| formula | symmetry | theory | result |
|---|---|---|---|
| ZnSnWO6 | P-31c, trigonal | r²SCAN | electron Frohlich coupling 2.68; electron polaron binding 197 meV; electron polaron mass 2.4 m_e; mean longitudinal polar phonon 70 meV |
| insoluble anhydrite (CaSO4) | - | r²SCAN | electron Frohlich coupling 2.69; electron polaron binding 168 meV; electron polaron mass 0.91 m_e; hole Frohlich coupling 7.86; mean longitudinal polar phonon 60 meV |